Calculated properties

hydroxylated wurtzite ZnO(0001), with 5.6 bridging OH per nm², surface O atom (bonded to H and 2 Zn; donating an H bond to O; 0.1 Å above the adsorbate-free surface's top heavy atom) beside the adsorbed product of the step O-Ga(NMe2)2* + H2O → O-Ga(NMe2)(OH)* + HNMe2 (earlier: Ga(NMe2)3 monomer binds at O-H and loses NMe2 as HNMe2), coverage 0.92 per nm² | r²SCAN ΔSCF on r²SCAN+rVV10 geometries (remark: its lab check passed, but had no case like this; the slab has an unscreened polarization field; the product may have lower forms) | O 1s core-level shift from the substrate line (final-state part only) 0.78 eV